formula	symmetry	case	functional	total magnetic moment per atom [μB/atom]	observed
L10 PdNi	-	-	GGA-PBEsol	0.51	-
bcc Fe	Im-3m	-	GGA-PBEsol	2.10	saturation moment per atom 2.221 μB (0 K)
NiCoFe₂	P4/mmm, tetragonal	+1% uniaxial strain along [001]	GGA-PBE	1.92	-
AgCoRuNb	Pmmm, orthorhombic	-	rev-vdW-DF2	0.18	-
LiP₂VSe₆	C2, monoclinic	-	rSCAN	0.20	-
CdFeNa₂As₂	P4̄m2, tetragonal	spins alternating (110) planes	GGA-PBE	0.00	-
cubic perovskite RuCaO₃	-	-	GGA-PBEsol	0.31	-
Y2CoTiO6	Fm-3m	on the lattice of La2CoTiO6	r²SCAN	0.30	-